Calculated properties

r²SCAN predicts that monoclinic AgCuSe3 (C2/c, No. 15) has a magnetization M of 0.00 Bohr magnetons per atom. r2SCAN+rVV10 predicts that monoclinic BaSn3S4 (P21/c, No. 14) has a density ρ of 4.83 g cm⁻³, an energy relative to competing phases of 62 meV/atom and a cohesive energy of 4.09 eV per atom. HSE06, without spin-orbit coupling predicts that brownmillerite-type Ca2Al2O5 has a theoretical absorber energy bandgap (Eg) in the photodiode of 5.31 eV. r²SCAN gives orthorhombic Y3Ni6Zn5 (Immm, No. 71) a density ρ of 7.24 g cm⁻³, an energy relative to competing phases of 29 meV/atom, a cohesive energy of 3.79 eV per atom and an electronic density of states at the Fermi level N(EF) of 0.62 per eV per atom.